Computed values

When the aqueous cleavage of the Si-Si bond of SiH(NH2)2-SiH3 (a cluster model of silicon-rich nitride) by water (3 further explicit waters, in pure water, associative path) is calculated with ωB97M-V/SMD//B3LYP-D4 (remark: this method missed its lab check), the Gibbs free energy change for forming the third intermediate (adduct) from the isolated reactants at 25 °C is -22.2 kJ mol⁻¹, the Gibbs energy of the fourth transition state relative to the separated reactants (Si-Si breaks, 25 °C) is 4.2 kJ/mol, the Gibbs free energy of INT4 relative to the separated reactants (bond broken, new group on the centre) at 25 °C is -32.2 kJ mol⁻¹, the relative Gibbs energy of TS5 (H transfer, 25 °C, separated reactants = 0) is -23.2 kJ mol⁻¹ and the free energy of the product complex with respect to the isolated reactants at 25 °C is -125.6 kJ mol⁻¹.
When P trapped at a vacancy of Ta in Ta2N (P-31m) (P next to 5 Ta and 1 N, host N displaced off the lattice sites) is calculated with r²SCAN, the q_Bader(P) is -1.36 e and the phosphorus atomic volume V from Bader partitioning is 18.6 Å^3.
When the reactant complex for gas-phase abstraction from WCl5 by GeH3 to give WCl4 and GeH3Cl (spin multiplicity 3) is calculated with PW6B95-D3(BJ)//ωB97X-D3(BJ) (remark: not checked against measurements; strong spin-orbit coupling is left out), the enthalpy change from the free reactants at 298 K is -25.6 kJ mol⁻¹.
When vacancy-assisted Y migration in ScAl (No. 221) (Y substituting for Al together with an Al vacancy as the initial state, whose lowest-energy solute-vacancy complex places Y on an Sc site) is calculated with PBEsol on r2SCAN geometries (remark: the same calculation in r2SCAN missed its lab check; the whole cell distorts, so it may depend on the cell's size; an upper bound), the diffusion activation energy at constant vacancy concentration is 2.41 eV.
When an ordered monolayer of the alcohol C4H10O (R-OH → RO* + H*, R = butyl, H* on a surface anion) on bare rutile GeO2(110) (molecular coverage 3.74 nm⁻², 2 per periodic cell) is calculated with rev-vdW-DF2 (remark: sensitive to the slab's thickness; protons moved, so the layer isn't quite the equation's product), the number of gauche torsions along the tails, N_g is 0 per cell, the average number of bonds to the surface is 1 per molecule and the bond length ⟨r(O_mol–Ge_surf)⟩ is 1.96 Å.
We ran r²SCAN on an In atom (bonded to 5 O; 3.87 Å from the defect) at an O vacancy with one H 2.2 Å away (charge -1; as H on metal; the missing O was bonded to 2 In and 1 Ga; the metals nearest to the vacant site are In at 1.4 Å, In at 1.9 Å, Ga at 2.9 Å, Zn at 3.0 Å and Ga at 3.1 Å) in amorphous InGaZnO4 of low density (5.53 g/cm³) (remark: not checked against measurements; a learned potential made the glass; it may ionize in a larger cell; metals trap two of the electrons, and in HSE06 such forms are almost never as stable as charge +1; without the cell's charged background, about 0.2 eV higher per unit of positive charge; with the core hole its sign may differ) and found that its initial-state contribution to the In 1s binding energy shift from the average over In atoms in the defect-free film is -0.08 eV and its initial-state chemical shift of the In 1s XPS binding energy from the same atom's defect-free value is -0.06 eV.
When a Si–Si defect pair (SiHf–SiHf) in hafnon (HfSiO4) (charge +2, spin 1, about C1 symmetry, nucleus: Hf with 8 O at 2.08 to 2.33 Å, 4.01 Å from the atom with the most spin) is calculated with HSE, the N↑ − N↓ in the atom's Voronoi cell is -0.010 electrons, the p-orbital spin population in the atom's PAW sphere is -0.001 electrons and the atomic d spin population ρ_d (PAW sphere) is -0.010 electrons.
We ran r²SCAN on a N–S defect pair (NC–SC) in C (No. 227) (net charge +1 e) (remark: such values missed their lab check; one k-point can split like atoms by about 0.3 eV) and found that its initial-state C 1s core-level binding-energy shift relative to the perfect crystal, averaged over 3 atoms 3.4 Å from the defect center is 0.89 eV.
We ran LAK on r2SCAN geometries on the nearest metal to an H on metal at an O vacancy holding one H (charge +1) in Ga-Zn-O in the amorphous phase (Ga:Zn at. ratio 1:2) (remark: such values missed their lab check; a learned potential made the glass; some sites include a lasting rearrangement of the glass) and found that its maximum magnitude of C_Q(⁷¹Ga) over 16 such Ga sites is 35.1 MHz, its standard deviation (1σ) of the magnitude of the ⁷¹Ga quadrupolar coupling constant C_Q over 16 sites where that atom is Ga is 7.6 MHz, its mean abs. C_Q(⁷¹Ga), 13 GaO_3H_1 sites is 16.8 MHz and its mean abs. C_Q(⁷¹Ga), 3 GaO_4H_1 sites is 18.3 MHz.
When the aqueous conversion of [TaO(C2H3O2)2(OH)2(H2O)]⁻ (distorted octahedral, singlet, ligand bound by 2 carboxyl O) to [Ta(C2H3O2)2(OH)4]⁻ (octahedral, singlet, ligand bound by 2 carboxyl O) (balanced by liquid water; ligand, in any protonation state: acetate) is calculated with r2SCAN-D4/SMD//B3LYP-D4 with no outer waters (remark: not checked against measurements), the standard-state Gibbs free energy change (25 °C) is -1.7 kJ mol⁻¹.
When gaseous SnH2(OH)2 (name: dihydridodihydroxotin) is calculated with binary-encounter-Bethe (BEB) theory on Hartree-Fock orbitals with an ωB97M-V threshold (remark: this method missed its lab check), the maximum total electron-impact ionization cross section is 7.66 Å².
When an added Sn atom in a-HfO2 (q = 0, average of the lowest-energy sites of the cells) is calculated with r²SCAN (remark: a learned potential made the glass), the net atomic charge of Sn from Bader analysis is 0.50 e and the total magnetization is 0.0 Bohr magnetons.
When the first-order saddle point on the gas-phase protolysis pathway from WCl5 + CH3CH2OH to W(CH3CH2O)Cl4 + HCl (S = 1/2 pathway) is calculated with ωB97X-D3(BJ), the incipient H–Cl bond distance is 1.45 Å and the forming-bond H-Cl Mayer BO is 0.65.
When an O atom (bonded to 3 In and 1 Ga; 3.54 Å from the defect) at an O vacancy holding one H (charge +1; as H on metal; the missing O was bonded to 4 In; nearest metals In at 2.1 Å, In at 2.2 Å, In at 2.6 Å, In at 2.6 Å and In at 3.7 Å) in amorphous In-Ga-Zn oxide (In:Ga:Zn = 3:1:1) is calculated with HSE06 on r2SCAN geometries (remark: such values missed their lab check; a learned potential made the glass), the oxygen-17 quadrupolar coupling C_Q is 2.72 MHz.
When the reaction 5 Ti(N(CH3)2)4(g) + 6 SiH3Cl(g) → Ti5Si3(s) + 3 SiH2Cl2(g) + 20 CH3NCH2(g) + 16 H2(g) is calculated with CCSD(T) with measured sublimation enthalpies and rev-vdW-DF2's formation energy of the solid, the ΔH_298K for the reaction is 22.55 eV.
We ran HSE06 on r2SCAN+rVV10 geometries on wurtzite GaN co-doped with Li (2.08% of cation sites) and Ti (4.17% of cation sites) (zero stress, one Ga45Ti2LiN48 SQS supercell, best unconstrained minimum-energy path found for switching 48 f.u.) (remark: not checked against measurements) and found that its ferroelectric switching barrier is 102.5 meV per formula unit.
When the dissociation of adsorbed CH2CC into adsorbed CH2 and C2 on the Al-terminated NiAl(100) surface is calculated with rev-vdW-DF2, the C–C separation in the transition state of the bond undergoing scission is 2.07 Å, the transition-state imaginary-mode wavenumber with immobile slab atoms, sign dropped is 410 cm-1, the net QTAIM charge on the adsorbate in the transition state is -3.07 e and the ZPE difference between transition state and initial state is -0.10 eV.
When a Mg-on-Nb substitution (MgNb) in NbSi2 (No. 180) (chemical-potential range limited by precipitation of the pure elements or by vacancies forming spontaneously, without other compounds as competing phases) is calculated with RPBE on r2SCAN geometries (remark: not checked against measurements), the solution energy of Mg under Nb-rich conditions, relative to bulk Mg is 2.78 eV and the solution energy of Mg under Si-rich conditions, relative to bulk Mg is 1.20 eV.
When a 4-atom Rh cluster on bare hexagonal La2O3(0001) (adsorption only, no surface reaction) is calculated with r2SCAN+rVV10 (remark: this method missed its lab check), the E_upright/heaped − E_flat is -0.17 eV.
We ran r2SCAN+rVV10 on the previously adsorbate-free (100) face of MgO loaded with 11.4 HBr per square nanometer (1.41 nm² surface cell) (remark: a rebuilt layer, which a real surface needn't reach) and found that its broken backbonds per supercell is 28.
When S-adsorbed Al(100) (θ = 9.4 S/nm², initially adsorbate-free surface) (1.27 nm² surface cell) is calculated with r2SCAN+rVV10 (remark: a rebuilt layer, which a real surface needn't reach; from a provisional projection), the arithmetic mean of the S-Al ICOHP over added S atoms bonded to 3 Al is -4.73 eV and the mean S-Al bond order (ICOBI) for added S bonded to 3 Al is 0.66.
When a F–Sr defect pair (FO–SrHf) in o-HfO2 (No. 29) (charge 0, spin 1/2, on the O site with 3 Hf at a mean 2.10 Å, about C1 symmetry, nucleus: Hf with 7 O at 2.01 to 2.33 Å, 2.08 Å from the atom with the most spin) is calculated with HSE (remark: this charge is never the stable one; the electron may be partly the host's own), the N↑ − N↓ in the atom's Voronoi cell is -0.012 electrons, the atomic s spin population ρ_s (PAW sphere) is -0.001 electrons, the p-orbital spin population in the atom's PAW sphere is -0.001 electrons and the atomic d spin population ρ_d (PAW sphere) is -0.011 electrons.
We ran ωB97M-V on the gas-phase reaction Bi(iPr)3 → BiH(iPr)2 + propene (remark: not checked against measurements) and found that its single-step barrier height in enthalpy at 298 K is 232.9 kJ mol⁻¹, its Δ‡G (one step, 298 K, 1 bar) is 231 kJ mol⁻¹, its Δ‡G (one step, 500 K, 1 bar) is 230 kJ mol⁻¹, its Δ‡G (one step, 700 K, 1 bar) is 230 kJ mol⁻¹ and its Δ‡S (one step, 298 K, 1 bar) is 6 J/(mol K).
When an O atom (bonded to 3 Ga; 2.82 Å from the defect) at an O vacancy holding one H (charge +1; as H on metal; the missing O was bonded to 3 Ga; nearest metals Ga at 1.7 Å, Ga at 1.9 Å, Ga at 2.8 Å, Ga at 2.9 Å and Ga at 3.2 Å) in amorphous Ga2O3 is calculated with r²SCAN (remark: such values missed their lab check; a learned potential made the glass), the oxygen-17 quadrupolar coupling C_Q is 4.13 MHz and the η_Q is 0.17.
When the band of the O-H stretch of hydrogen-bonded OH bonded to Si (4 modes per cell) at the reacting site before the step O-H* + Hf(NMe2)4 → O-Hf(NMe2)3* + HNMe2 on β-phase Si3N4 (0001) surface with areal densities of 6.0 OH/nm² and 6.0 NH/nm² (cell area 1.5 nm²) is calculated with r2SCAN+rVV10 (remark: such values missed their lab check in r2SCAN+rVV10; rough for a hydrogen-bonded group), the Morse estimate of the anharmonic vibrational wave number is 3396 cm-1.
We ran HISS on an O vacancy near the interface of orthorhombic HfO2(100) on amorphous Al2O3 (5.8 Å into the orthorhombic HfO2 from interface 2, at a site bonded to 3 Hf) (remark: one site in one model; shallow levels aren't counted) and found that its preferred charge state with E_F at the top of the valence band of orthorhombic HfO2 is 2 e and its stable charge state with the Fermi level at the CBM of orthorhombic HfO2 is -2 e.
We ran r²SCAN on an O atom (bonded to 3 Ga; 3.73 Å from the defect) at an O vacancy holding one H (charge -1; as H on metal; the missing O was bonded to 1 In, 1 Ga and 1 Zn; nearest metals Zn at 2.2 Å, Ga at 2.2 Å, In at 2.5 Å, Ga at 2.8 Å and Zn at 3.1 Å) in amorphous In-Ga-Zn oxide (In:Ga:Zn = 1:4:1) (remark: not checked against measurements; a learned potential made the glass; it may ionize in a larger cell; metals trap two of the electrons, and in HSE06 such forms are almost never as stable as charge +1; without the cell's charged background, about 0.2 eV higher per unit of positive charge; with the core hole its sign may differ) and found that its initial-state contribution to the O 1s binding energy shift from the average over O atoms in the defect-free film is -0.04 eV and its initial-state chemical shift of the O 1s XPS binding energy from the same atom's defect-free value is -0.02 eV.
We ran rev-vdW-DF2//r2SCAN+rVV10 on CO adsorbed on α-quartz SiO2(0001) with 9.7 F per nm² (coverage 0.70 per nm², intact) (remark: not checked against measurements) and found that its adsorption energy E_ads (negative = exothermic) is -0.11 eV.
We ran PW6B95-D3(BJ)//ωB97X-D3(BJ) on gas-phase ligand exchange between RuHCl3 and AlH3 to form RuH2Cl2 and AlH2Cl (remark: not checked against measurements; a ground state's spin is unsure) and found that its reaction enthalpy ΔH_r (298 K) is -152.9 kJ mol⁻¹.
We ran GGA-PBEsol on one adsorbed Cl atom on an Ir(110) substrate (remark: not checked against measurements) and found that its adatom adsorption energy E_ads (gas-phase atom as zero, negative if bound) is -3.884 eV.
We ran a collision-limit estimate on PBE0-D3(BJ) with Lindemann falloff on the gas-phase reaction CH3C(CH3)NCHCH2 → CH3C(CH3)N + CH2CH (remark: not checked against measurements) and found that its upper-limit log10 k (k in s⁻¹) at 300 °C with 100 Pa of N2 as bath gas is -13.6.
We ran DD-RSH-CAM + a hydrogenic model with r2SCAN's band mass on P on Se's site in rock-salt PbSe (Fm-3m) (remark: spin-orbit coupling matters here, and is left out; this method missed its lab check) and found that its acceptor level (0/-) above E_v is 0.00 eV and its acceptor level (0/-) below E_c is 0.54 eV.